{"compound": "CaHf2TiN4", "space_group": "R-3m", "method": "r²SCAN", "energy of formation [eV/atom]": -1.8}
{"compound": "Pb3Hf2O7", "space_group": "Fmm2", "method": "HSE06", "energy of formation [eV/atom]": -2.3}
{"compound": "ordered ZrI1.5Cl0.5", "space_group": "Cm", "method": "r²SCAN", "energy of formation [eV/atom]": -1.2}
{"compound": "SrLaHg2As3", "space_group": "P21/m", "method": "r²SCAN+rVV10", "energy of formation [eV/atom]": -0.9}
{"compound": "V2Re2OsSi", "space_group": "Cmmm", "method": "r²SCAN", "energy of formation [eV/atom]": -0.4}
{"compound": "cubic strontium germanate", "method": "r²SCAN", "energy of formation [eV/atom]": -2.4}
{"compound": "RbNaF2", "space_group": "R-3m", "method": "r²SCAN+rVV10", "energy of formation [eV/atom]": -2.9}
{"compound": "LiNiSi2", "space_group": "Cmcm", "method": "PBE", "energy of formation [eV/atom]": -0.4}
{"compound": "Hg2Zn2(SO4)3", "space_group": "C2/c", "method": "r²SCAN+rVV10", "energy of formation [eV/atom]": -1.4}
{"compound": "HgCdCr2O8", "space_group": "C2/m", "method": "r²SCAN+rVV10", "energy of formation [eV/atom]": -1.5}
{"compound": "La5Ge3C", "space_group": "P63/mcm", "method": "PBEsol", "energy of formation [eV/atom]": -0.6}
{"compound": "Li2AuP", "space_group": "C2/c", "method": "r²SCAN+rVV10", "energy of formation [eV/atom]": -0.6}
{"compound": "LiPbAs", "space_group": "P63mc", "method": "r²SCAN", "energy of formation [eV/atom]": -0.3}
{"compound": "Y5GaAl2Si7", "space_group": "P-6m2", "method": "r²SCAN", "energy of formation [eV/atom]": -0.6}
{"compound": "ScGeSi", "space_group": "Cmcm", "method": "PBEsol", "energy of formation [eV/atom]": -0.6}
{"compound": "La2Cu2O2SeS", "space_group": "P4mm", "method": "HSE06", "energy of formation [eV/atom]": -2.2}
{"compound": "Ba3N4", "space_group": "C2", "method": "r²SCAN", "energy of formation [eV/atom]": -0.6}
{"compound": "LuZn3Ga", "space_group": "I4mm", "method": "r²SCAN", "energy of formation [eV/atom]": -0.4}
{"compound": "Y2ZnGe2", "space_group": "P4/mbm", "method": "r²SCAN", "energy of formation [eV/atom]": -0.8}
{"compound": "Sc2AsI2", "space_group": "P-3m1", "method": "LDA", "energy of formation [eV/atom]": -1.4}
{"compound": "Sc2SF2", "space_group": "P-3m1", "method": "PBEsol", "energy of formation [eV/atom]": -2.8}
{"compound": "BaRhGe", "space_group": "P4/nmm", "method": "optB88-vdW", "energy of formation [eV/atom]": -0.7}
{"compound": "dysprosium oxytelluride (Dy2O2Te)", "space_group": "I4/mmm", "method": "r²SCAN", "energy of formation [eV/atom]": -3.3}
{"compound": "Na3H2", "space_group": "Pm-3m", "method": "r²SCAN", "energy of formation [eV/atom]": 0.2}